Computed values

transition-state theory on optB88-vdW//r2SCAN+rVV10 run on bare Ru(0001) surface, reaction HfCp(OMe)3 → C8H13HfO3* + H* (by C-H scission; HfCp(OMe)3 = (cyclopentadienyl)trimethoxohafnium) at a full inhibitor layer of (dimethylamino)trimethylsilane (bound by SiMe3(NMe2) → SiC5H14N* + ½ H2; 1.9 per nm²), less one molecule per cell,, cell footprint 1.57 nm², gas pressure set to 10 Pa (remark: not checked against measurements; an unconfirmed saddle; assumes that the H is carried off; with estimated vibrations) finished: base-10 logarithm of the per-site net rate in s⁻¹ at 150 °C, assuming no competing reactions = 4.1, base-10 logarithm of the per-site net rate in s⁻¹ at 250 °C, assuming no competing reactions = 4.1, base-10 logarithm of the per-site net rate in s⁻¹ at 350 °C, assuming no competing reactions = 4.1